| Crystal | Case | Theory | Remark | Passivation reaction energy (negative if exothermic) exchanging atoms with O2 molecules and N2 molecules (Fermi level at mid-gap of GaN) [eV] |
|---|---|---|---|---|
| N dangling bond (backed by three Ga) with O in place of the N near the interface of Al2SiO5 on GaN(0001) | 1.2 Å into the GaN from interface 2, the N face, (000-1), of GaN against Al2SiO5 | DFT-r2SCAN | one site in one model; not checked against measurements | -4.23 |